- Sr2CaRuSe6 [I4/m]: r²SCAN DOS near EF (about ±0.2 eV) 0.225 states/eV per atom